Calculations on a BaHgSn(0001) slab (space group P6_3/mmc) with r²SCAN yield a work function Φ of 1.46 eV.